## CsGeTaS5 in P-1
r2SCAN+rVV10 results
shear modulus: 14 GPa
Young's modulus (Y): 34 GPa

## CdSnSbP in Cc
HSE06 with spin-orbit coupling results
HSE06+SOC band gap: 0.49 eV
spin-orbit split-off energy Δ_SO (HSE06): 0.450 eV
VB-edge spin splitting Δ_v from HSE06: 23 meV
linear spin-splitting coefficient at the valence band maximum (HSE06): 1.40 eV Å
Rashba-like share of the spin pattern at the top of the valence band (HSE06 hybrid functional): 77 %
fraction of the valence-band-edge spin texture along a single axis (HSE06): 91 %

## orthorhombic ZnBe₂S₃ in Fdd2, (100) facet
r²SCAN results
surface energy: 0.61 J/m^2

## trigonal GaAlN₂ in P3m1
a search for surface states (r2SCAN) results
remark: may differ on a face or cut of like energy
calculated extension of empty surface states into the gap from the conduction band edge: 0.51 eV
calculated extent of occupied surface states into the band gap: 0.27 eV
calculated combined extension of occupied and unoccupied surface states into the gap: 0.78 eV

## rhombohedral TaVC₂ in R3̄m
r²SCAN results
density ρ: 10.49 g/cm3
signed distance to the hull of all other phases (positive above): 62 meV/atom
N(E_F): 0.35 per eV per atom

## cubic CdTe, (110) facet
r²SCAN results
adsorption energy of the undissociated CH₄ molecule with the r²SCAN meta-GGA: -0.10 eV

## orthorhombic LaHf₃N₅ in Cmcm, neutral N vacancy defect (Vac_{N}), N-rich
r²SCAN results
defect formation enthalpy ΔH_f: 1.11 eV

## NdIrCl in R-3m
rev-vdW-DF2 results
remark: 4f moments left out
magnetization M: 0.00 μB/atom

## rhombohedral YTe₇S₁₆ in R3̄m
HSE06+D3 results
V/N: 23.2 Å^3/atom

## monoclinic Na₂NiO₃ in C2/m
r²SCAN results
formation energy per atom: -1.38 eV/atom

## InSn3Bi in P21/m, (101) surface
r2SCAN+rVV10 results
surface energy: 0.42 J/m^2

## rhombohedral Ba₂CuO₂Br in R3̄m
the study of doping limits (r2SCAN, against HSE06's band edges) results
n-type pinning energy below the CBM: 0.87 eV
lowest Fermi level attainable by p-type doping, referenced to the VBM: 0.04 eV